Simulation summary

Task: estimate the r²SCAN+rVV10 result for Ag3VSe2S2 in Cmm2.
Answer: vibrational free energy at 50 K 30 meV/atom, vibrational free energy at 100 K 24 meV/atom, vibrational free energy at 200 K 0.0 meV/atom, vibrational free energy at 298 K -35 meV/atom, vibrational free energy at 600 K -183 meV/atom and vibrational free energy at 1000 K -438 meV/atom

Q: What does r2SCAN meta-GGA give for Pd$_{3}$(AsO$_{4}$)$_{2}$ in P$\bar{1}$, #2 (at 300 K)?
A: The frequency at 50% cumulative lattice thermal conductivity is 50 cm-1 and the frequency at 90% cumulative lattice thermal conductivity is 133 cm-1.

Task: estimate the r²SCAN+rVV10 and HSE06 result for MnC6N2H4Br2 in P21, No. 4.
Answer: max. longitudinal piezo coefficient e 0.08 C/m², maximum thickness-mode electromechanical coupling coefficient k_t² 0.4 %, maximum effective transverse piezoelectric coefficient e$_{31}$,f 0.10 C/m² and (e$_{31}$,f²/ε)_max 0.19 GPa

Task: estimate the r²SCAN+rVV10 result for Cs$_{3}$InS$_{3}$ in C2/m, #12 (remark: without LO-TO splitting).
Answer: highest optical phonon frequency at Γ 330 cm-1